{"compound": "Br4NbSe4Si", "space_group": "P-1", "method": "DFT-LDA", "formation energy from the elements [eV atom⁻¹]": -0.6}
{"compound": "chalcopyrite CdGeP2", "space_group": "I-42d", "method": "r²SCAN+D4", "D_calc [g/cm3]": 4.62, "formation energy with respect to competing phases [meV per atom]": -22, "measured": "density = 4.48 g/cm³ (chalcopyrite)"}